In in place of one Mo atom 4.4 Å below the Mo(110) surface / rev-vdW-DF2 / height of In above the clean surface's top atoms -4.36 Å / displacement of In from the lattice site 0.01 Å / distance from In to the nearest Mo 2.80 Å / Bader charge of In -0.06 e / largest displacement of a host atom 0.10 Å